Calculated properties

Task: estimate the HSE06 hybrid DFT result for Mg7Ba6F26(123) surface [No. 71] (top layer F, then 2 F, F, 2 F, MgF5, Mg and Ba3Mg2F2, from the bulk band edges).
Answer: ionisation energy 9.5 eV

Q: What does HSE06 hybrid DFT give for NbSr6O8(110) surface [No. 225] (top layer half a layer of Sr, then 2 O, from the bulk band edges)?
A: The ionisation energy is 3.1 eV.

Q: What does HSE06 hybrid DFT give for the (100) surface of rock-salt CaS [Fm-3m] (ending in CaS over CaS, from the bulk band edges)?
A: The ionisation energy is 5.4 eV.

Task: estimate the r2SCAN meta-GGA result for ordered Sn0.25Ge0.5Si0.25(101) surface [No. 122] (top layer Ge, then Sn, from the bulk band edges).
Answer: ionisation energy 4.4 eV

Task: estimate the HSE06 hybrid DFT result for the (011) surface of Al2(B3O7)(OH) [Pnma] (ending in Al over H, from the bulk band edges).
Answer: ionisation energy 9.6 eV

Task: estimate the HSE06 hybrid DFT result for the (11-20) surface of CaZnOS [P63mc] (ending in CaZnOS over CaZnOS, from the bulk band edges).
Answer: ionisation energy 5.7 eV

Q: What does r2SCAN meta-GGA give for Zn3La3Ge2SbO14(10-10) surface [No. 150] (top layer O, then La, from the bulk band edges)?
A: The ionisation energy is 6.1 eV.

Q: What does HSE06 hybrid DFT give for the (100) surface of ZnC4N2S4O8F12 [P21/c] (ending in F over F, from the bulk band edges)?
A: The ionisation energy is 9.3 eV.

Q: What does r2SCAN meta-GGA give for a (010) slab of copper monofluorophosphate (CuPO3F) [No. 2] (top layer half a layer of O, then CuO, F, P, O, half a layer of O and F, from the bulk band edges)?
A: The ionisation energy is 7.3 eV.

Task: estimate the HSE06 hybrid DFT result for MnBa2O3(001) surface [No. 15] (top layer O, then Ba, from the bulk band edges).
Answer: ionisation energy 4.1 eV

Task: estimate the HSE06 hybrid DFT result for a (21-30) slab of cadmium sulfide (CdS) [No. 186] (top layer half a layer of CdS, then CdS, from the bulk band edges).
Answer: ionisation energy 6.7 eV
In experiments on CdS (phase not stated), the ionisation energy is 7.26 eV (photothreshold).

Q: What does r2SCAN meta-GGA give for the (001) surface of MgP4 [P21/c] (ending in P over 2 P, from the bulk band edges)?
A: The ionisation energy is 5.3 eV.

Q: What does r2SCAN meta-GGA give for β-SrGeP2O8(100) surface (top layer O, then O and P, from the bulk band edges)?
A: The ionisation energy is 9.5 eV.

Task: estimate the HSE06 hybrid DFT result for a (0001) slab of aluminum selenate (Al2(SeO4)3) [No. 148] (top layer Al, then 3 O and 3 O, from the bulk band edges).
Answer: ionisation energy 10.4 eV

Q: What does HSE06 hybrid DFT give for ZnBa3O4(10-11) surface [No. 167] (top layer half a layer of BaZnO, then Ba, from the bulk band edges)?
A: The ionisation energy is 4.0 eV.

Q: What does HSE06 hybrid DFT give for the (010) surface of BaAl4O7 [Pnma] (ending in BaO over Al, from the bulk band edges)?
A: The ionisation energy is 6.8 eV.